Bi2MoO6 (space group Aea2) | derived from perturbation theory for the dielectric response (r2SCAN) | largest principal refractive index 2.47 | largest principal Born charge of Mo 7.92 e
monoclinic NiTe$_{2}$ (space group C2/c) | derived from perturbation theory for the dielectric response (r2SCAN) | largest principal refractive index 5.03 | mean Born charge of Ni -1.91 e
Pb3Te2Se (space group P-3m1) | derived from perturbation theory for the dielectric response (r2SCAN) | largest principal refractive index 4.66 | mean Born charge of Pb 5.44 e
orthorhombic In$_{2}$S$_{3}$ (space group Pbcn) | derived from perturbation theory for the dielectric response (r2SCAN) | largest principal refractive index 2.91 | mean Born charge of In 3.88 e
monoclinic S$_{6}$Ti$_{2}$Zr (space group P2$_{1}$/m) | derived from perturbation theory for the dielectric response (r2SCAN) | largest principal refractive index 3.89 | largest principal Born charge of Zr 8.92 e
2H-S$_{2}$W (space group P6$_{3}$/mmc) | derived from perturbation theory for the dielectric response (r2SCAN) | largest principal refractive index 3.64 | mean Born charge of W -0.39 e
orthorhombic BiClSe (space group Pnma) | derived from perturbation theory for the dielectric response (r2SCAN) | largest principal refractive index 3.30 | mean Born charge of Bi 4.89 e
tetragonal MgSbTl (space group P4/nmm) | derived from perturbation theory for the dielectric response (r2SCAN) | largest principal refractive index 4.65 | mean Born charge of Tl 1.95 e
MoO3 (space group Pmc21) | derived from perturbation theory for the dielectric response (r2SCAN) | largest principal refractive index 2.62 | largest principal Born charge of Mo 10.44 e
monoclinic HO$_{3}$V (space group Cc) | derived from perturbation theory for the dielectric response (r2SCAN) | largest principal refractive index 2.59 | largest principal Born charge of V 7.46 e
ScI3Cl2 (space group C2/c) | derived from perturbation theory for the dielectric response (r2SCAN) | largest principal refractive index 2.23 | largest principal Born charge of Sc 5.24 e
LiVO3 (space group R3c) | derived from perturbation theory for the dielectric response (r2SCAN) | largest principal refractive index 2.44 | largest principal Born charge of V 6.37 e
orthorhombic Br$_{2}$HfK$_{4}$Te$_{3}$ (space group Cmcm) | derived from perturbation theory for the dielectric response (r2SCAN) | largest principal refractive index 2.86 | largest principal Born charge of Hf 10.39 e
ZnNbOCl4 (space group Cm) | derived from perturbation theory for the dielectric response (r2SCAN) | largest principal refractive index 2.18 | largest principal Born charge of Nb 10.24 e
tetragonal Cu$_{2}$I$_{4}$SeZr (space group I4) | derived from perturbation theory for the dielectric response (r2SCAN) | largest principal refractive index 3.02 | largest principal Born charge of Zr 8.92 e
cubic KSbTe$_{2}$ (space group Fd-3m) | derived from perturbation theory for the dielectric response (r2SCAN) | largest principal refractive index 3.45 | mean Born charge of Sb 5.31 e
orthorhombic F$_{10}$Hg$_{3}$O$_{4}$STa$_{2}$ (space group Fdd2) | derived from perturbation theory for the dielectric response (r2SCAN) | largest principal refractive index 1.89 | largest principal Born charge of Ta 6.34 e
TaO2I (space group Cmcm) | derived from perturbation theory for the dielectric response (r2SCAN) | largest principal refractive index 2.56 | largest principal Born charge of Ta 9.79 e
Co3InSnS2 (space group R-3m) | derived from perturbation theory for the dielectric response (r2SCAN) | largest principal refractive index 6.04 | mean Born charge of In 3.29 e
TlBiTe2 (space group R-3m) | derived from perturbation theory for the dielectric response (r2SCAN) | largest principal refractive index 4.92 | mean Born charge of Tl 2.96 e
delafossite CuO$_{2}$Sc (space group R-3m) | derived from perturbation theory for the dielectric response (r2SCAN) | largest principal refractive index 2.41 | largest principal Born charge of Sc 4.31 e
Li3InTe2I2 (space group R-3m) | derived from perturbation theory for the dielectric response (r2SCAN) | largest principal refractive index 2.72 | mean Born charge of In 3.47 e
orthorhombic FO$_{7}$Ta$_{3}$ (space group Cmmm) | derived from perturbation theory for the dielectric response (r2SCAN) | largest principal refractive index 2.52 | largest principal Born charge of Ta 9.86 e
tetragonal NaTaTe$_{4}$Tl$_{2}$ (space group I-42m) | derived from perturbation theory for the dielectric response (r2SCAN) | largest principal refractive index 3.06 | mean Born charge of Tl 2.32 e